First-principles data

Q: What does harmonic transition-state theory on r²SCAN+rVV10//rev-vdW-DF2 give for CH$_3$CHCH(ads) → CH$_3$CCH(ads) + H(ads) on Al$_3$Sc(111) with mixed Al/Sc termination (remark: the same calculation in rev-vdW-DF2 missed its lab check on barriers)?
A: The log10(k$_f$/s⁻¹) at 200 °C is 8.6, the log10(k$_f$/s⁻¹) at 300 °C is 9.2, the log10(k$_f$/s⁻¹) at 400 °C is 9.6 and the log10 of the site-normalized backward rate constant in s⁻¹ at unit coverages, 300 °C is 5.8.